First-principles data

compound  system  functional  remark  quadrupole coupling C_Q of ⁶⁷Zn [MHz]
amorphous-phase InGaZnO4  Zn atom (bonded to 5 O; to 4 O without the defect; 3.77 Å from the defect) at an O vacancy (charge +2; the missing O was bonded to 1 In, 1 Ga and 1 Zn; nearest metals In at 2.1 Å, Ga at 2.3 Å, Zn at 2.4 Å, In at 3.0 Å and In at 3.4 Å)  LAK on r²SCAN geometries  such values missed their lab check; a learned potential made the glass  33.4